Computed values

## clean Pd(111) surface, surface Pd atom (bonded to H and 9 Pd, and to 2 B of the adsorbate; 0.1 Å above the adsorbate-free surface's top heavy atom) beside reacted B2H6 (split into B2H5 (on Pd) and H (on Pd)), surface concentration Γ = 0.95 nm⁻²
RPBE ΔSCF on r2SCAN+rVV10 geometries results
remark: its lab check passed, but had no case like this; other products may be lower
binding energy of the Pd 3d5/2 photoemission line (zero at the Fermi level, calibrated using one measured line): 336.10 eV
Pd 3d5/2 binding energy shift relative to the substrate peak: 1.02 eV